First-principles data

[r²SCAN] ZrTiGe2N5 (P-6m2): formation enthalpy = -0.77 eV/atom